Simulation summary

HISS+SOC gives La2Cu2AlGa5 (Amm2) (-1.2% uniaxial strain along [001]) a near-Fermi-level density of states (DOS, window half-width ≈ 0.2 eV) of 0.296 states/eV per atom. DFT-PBEsol predicts that RuMo3 (P21/m) (at 3 GPa) has a near-Fermi-level density of states (DOS, window half-width ≈ 0.2 eV) of 0.923 states/eV per atom. LDA (VWN) predicts that tetragonal Mn$_2$TaP$_2$ (I4/mmm, No. 139) has a near-Fermi-level density of states (DOS, window half-width ≈ 0.2 eV) of 0.926 states/eV per atom. DFT (LDA) predicts that tetragonal Fe$_2$YGeP (I4mm, No. 107) (+1.2% uniaxial strain along [110]) has a near-Fermi-level density of states (DOS, window half-width ≈ 0.2 eV) of 0.551 states/eV per atom. DFT (r2SCAN) predicts that orthorhombic PtTiNi (Imma, No. 74) (at 4.5 GPa) has a near-Fermi-level density of states (DOS, window half-width ≈ 0.2 eV) of 0.480 states/eV per atom. PBEsol+SOC predicts that FeCo2Sn (P4/mmm) (+1.6% biaxial strain in the (001) plane, other dimensions held) has a near-Fermi-level density of states (DOS, window half-width ≈ 0.2 eV) of 0.862 states/eV per atom, a maximum site-projected spin moment of 2.848 μB and a largest absolute orbital contribution to an atom's magnetic moment of 0.078 μB. TM gives Zn6N (P-31m) a near-Fermi-level density of states (DOS, window half-width ≈ 0.2 eV) of 0.339 states/eV per atom. r2SCAN+SOC gives tetragonal SnAg$_4$Au$_4$ (I4/mmm, No. 139) a near-Fermi-level density of states (DOS, window half-width ≈ 0.2 eV) of 0.270 states/eV per atom.